Calculated properties

crystal; space group; system; method; nearest-neighbour distance dNN of B (neighbour: N), charge +3 [Å]; nearest-neighbour distance dNN of B (neighbour: N), charge +2 [Å]; nearest-neighbour distance dNN of B (neighbour: N), charge -1 [Å]; nearest-neighbour distance dNN of B (neighbour: N), charge -2 [Å]; nearest-neighbour distance dNN of B (neighbour: N), charge -3 [Å]
α-Si₃N₄; P31c, no. 159; B at an interstitial site (Bᵢ); r2SCAN; 1.53; 1.61; 1.48; 1.46; 1.55